polar orthorhombic (Pca21) Hf0.5Zr0.5O2 with Er on 12.5% of the cation sites and compensating vacancies on 3.12% of the O sites, unstressed, one Hf14Zr14Er4O62 special quasi-random structure, single-domain, long axis labelled 1, positive 3 along the polarization relative to the fluorite parent phase; r2SCAN+rVV10; clamped-ion elastic constant C33: 425 GPa
β-Si3N4(0001) with 6.0 NH2 and 6.0 NH per nm², after replacing 6.0 NH2 per nm² by Cl, removal of one surface atom as SiCl4(g), 1.50 nm² cell; r2SCAN+rVV10 (remark: not checked against measurements; an upper bound); removal energy (at the easiest site found, with any ligands taken from the surface): 8.41 eV
low-density a-InGaZnO4 (ρ = 5.24 g/cm³), Ga atom (bonded to 4 O; 2.91 Å from the defect) at an O vacancy (charge 0; the missing O was bonded to 2 In and 1 Ga; nearest metals In at 1.7 Å, In at 1.8 Å, Ga at 2.2 Å, Ga at 2.9 Å and In at 3.4 Å); HSE06 on r2SCAN geometries (remark: such values missed their lab check; a learned potential made the glass; the sign means little, as η is near 1); quadrupole coupling C_Q of ⁷¹Ga: 11.4 MHz
reaction Si(SiH3)(SnH3)(OH)-H + F⁻ (Si-H cleavage, aqueous, SiGeSn cluster model), 3 further explicit waters, etchant at 1 mol/L; ωB97M-V/SMD//B3LYP-D4 (remark: this method missed its lab check); electronic energy of the reactant complex relative to the separated reactants: -49.1 kJ/mol; electronic energy of the product complex relative to the separated reactants: -85.3 kJ/mol
MeCHO adsorbed on Si0.5Ge0.5(100)-(2×1), with one H on each dimer atom, undissociated, 0.82 molecules/nm²; HSE06-D3//r2SCAN+rVV10 (remark: not checked against measurements; one random arrangement of the alloy; at best metastable, as a reacted form is lower in r2SCAN+rVV10); adsorption energy (negative if bound): -0.32 eV
tetragonal (P42/nmc) Hf0.5Zr0.5O2 co-doped with 3.12 at.% Sc and 3.12 at.% P (cation basis), fully relaxed, single Hf15Zr15ScPO64 SQS; HSE06 (remark: not checked against measurements); theoretical band gap (counting any defect levels): 5.91 eV
Sc4Rh7Ge6 (Im-3m), r2SCAN structure; r2SCAN with spin–orbit coupling + Boltzmann transport with a constant mean free path (remark: the same calculation in r2SCAN missed its lab check); ordinary weak-field Hall coefficient at 295 K (negative if electron-like): 4.07 ×10⁻¹⁰ m³/C
interstitial Co inside the layer in free-standing monolayer 2H-WSe2; HSE06 (remark: the same atoms are lower as another defect; such sites, shapes and spins missed their lab check); distance from the Co atom to its nearest neighbour, Se (charge -1): 2.27 Å; Bader charge of the Co atom (charge -1): -0.14 e